DFT results

Formula	Space group	System	expt.	Theory	Result
tetragonal GeO2	-	-	bulk modulus = 259 GPa (tetragonal)	r²SCAN+U	bulk modulus 252 GPa
C1b MnAuSn	-	(1 1 0) facet	-	DFT (r2SCAN)	work function 4.52 eV
Sr2Cd6In	Cmcm, no. 63	(1 1 0) facet	-	DFT (r2SCAN)	surface energy 0.66 J/m²
La3P2Te	P-3m1, no. 164	-	-	DFT (r2SCAN)	volume 29.9 Å³ per atom